First-principles data

Formula & Space group & System & Theory & Remark & Result \\
\hline
CaTlI3 & P2_1/m & freestanding sheet, 4 layers thick & DFT-HSE06 & - & calculated lowest direct band-gap energy E_dir 3.967 eV; hole effective mass (harmonic mean over directions) 1.288 m_e \\
CaIrGaAl & R3m & - & r²SCAN+SOC & doubtful: it includes the strain energy of another functional's geometry & enthalpy of formation -0.67 eV per atom \\
Y3Ga2SnGe & Cm & - & WC & - & enthalpy of formation -0.78 eV per atom \\
MgPt3 & Pm-3m & (311) facet, slab thickness = 10.6 Å & DFT-r2SCAN & - & work function 4.67 eV \\